Calculated properties

Q: What does r2SCAN+rVV10 give for Au$_{2}$MgS$_{2}$ [I4/mmm]?
A: The total magnetic moment per atom is 0.00 μB per atom.

Q: What does r2SCAN+rVV10 give for AgCoS2 [R-3m]?
A: The theoretical density is 5.66 g/cc and the crystal binding energy relative to isolated atoms is 3.99 eV per atom.

Task: estimate the DFT-r2SCAN result for Cr3Ni3Pd [Cm].
Answer: ΔH$_{f}$ 0.07 eV per atom

Q: What does DFT-r2SCAN give for lanthanum dimolybdate [P1]?
A: The average volume per atom is 14.3 Å^3/atom.

Q: What does DFT-r2SCAN give for Be$_{2}$MgP$_{2}$ [P$\bar{3}$m1]?
A: The theoretical density is 2.43 g/cc, the formation energy with respect to competing phases is -81 meV/atom and the crystal binding energy relative to isolated atoms is 3.79 eV per atom.

Q: What does DFT-r2SCAN give for Zr2Mo6N3 [Pmma]?
A: The theoretical density is 8.97 g/cc, the formation energy with respect to competing phases is 127 meV/atom, the crystal binding energy relative to isolated atoms is 6.11 eV per atom and the total DOS at the Fermi energy is 0.41 per eV per atom.

Task: estimate the r2SCAN+U result for FeCrO3 [R3c].
Answer: theoretical density 5.22 g/cc and formation energy with respect to competing phases 8 meV/atom
As measured, FeCrO3 (R-3c) has a density of 5 g/cm³.

Task: estimate the r2SCAN+rVV10 result for LaNbSe$_{4}$ [I$\bar{4}$2m].
Answer: theoretical density 5.10 g/cc, formation energy with respect to competing phases 223 meV/atom and crystal binding energy relative to isolated atoms 4.94 eV per atom

Q: What does DFT-r2SCAN give for germanium(II) sulfide [P2$_{1}$3]?
A: The ΔH$_{f}$ is -0.22 eV per atom.
Experimentally, GeS (Pnma) has a formation enthalpy of -69 kJ/mol, or -0.358 eV/atom (298 K).

Q: What does DFT-r2SCAN give for Sb$_{2}$SrTe$_{4}$ [P$\bar{3}$m1]?
A: The total magnetic moment per atom is 0.00 μB per atom.

Q: What does r2SCAN+rVV10 give for O$_{3}$SScTa [Cm]?
A: The average volume per atom is 13.4 Å^3/atom.

Q: What does r2SCAN+rVV10 give for PtTe$_{5}$TiY [Cmc2$_{1}$]?
A: The maximum magnetic moment on an individual atom is 0.64 μ_B, the magnetization is 0.00 T, the absolute spin polarisation at the Fermi level is 0.00 % and the energy of the lowest non-ferromagnetic order relative to the ferromagnetic state is -7 meV per magnetic atom.